Calculated properties

TiNbO4 in I-4m2; r²SCAN+U; modulus of the niobium nuclear quadrupole coupling e²Qq/h 32.6 MHz; maximum niobium nuclear quadrupole resonance (NQR) frequency 5.43 MHz
La3Si2O8Cl in C2/c, holes; r²SCAN + SOC; (S²σ/τ)_max at T = 300 K 12 ×10¹⁰ W/(m K² s); (S²σ/τ)_max at T = 600 K 14 ×10¹⁰ W/(m K² s); (S²σ/τ)_max at T = 900 K 15 ×10¹⁰ W/(m K² s)
SbAsO4 in P2_1/m, vacant O site, Wyckoff 4f, x = 0.18, y = 0.56, z = 0.22, most favourable chemical potentials for this defect; r²SCAN+rVV10 with HSE06 band edges (remark: further charges may be stable); defect formation energy of the +1 charge state for EF at the valence band edge -0.14 eV; defect formation energy of the 0 charge state for EF at the valence band edge 0.40 eV
Bi3In5S12 in C2/m; r²SCAN + SOC; σ3/τ (undoped, 900 K) 0.00011 ×10¹⁸ per Ω m s
Nb2Se3/InGaAs2 (001); DFT-r2SCAN; γ_int 0.45 J m⁻²
CsNp(PO4)2 in P-3, absolute temperature 300 K; DFT-r2SCAN; κ_lat (a axis) 1.6 W/(m·K); lattice thermal conductivity along the b axis 1.6 W/(m·K)
Mg10Ag3Au3 in P-62m; DFT-r2SCAN; electric field gradient asymmetry η at the silver nucleus 0.19; electric field gradient Vzz at Au -6.01 ×10²¹ V/m²; electric field gradient asymmetry η at the gold nucleus 0.22; modulus of the gold nuclear quadrupole coupling e²Qq/h 79.5 MHz; maximum gold nuclear quadrupole resonance (NQR) frequency 40.0 MHz
Ag3Br5 in P-1; r²SCAN+rVV10 shifted to the HSE06 gap; refractive index n (λ = 589 nm) 3.24
Mn2PtO6 in P321; DFT-r2SCAN; Curie point 110 K; T_ord (mean field) 166 K; Weiss temperature -240 K; magnon bandwidth 33 meV
Mg3Rh2Au in Cmmm; DFT-r2SCAN; lowest plasmon energy 13.09 eV
orthorhombic BiF3 (010) with a cubic NbN (100) overlayer; r²SCAN+rVV10 with HSE06 band edges (remark: this method failed a lab check: a barrier's change between two metals on one substrate); electron barrier height 0.07 eV
CsP4N7 in Pnma; DFT-r2SCAN; electron polaron effective mass 1.4 m_e; polaron-renormalised hole mass 4.1 m_e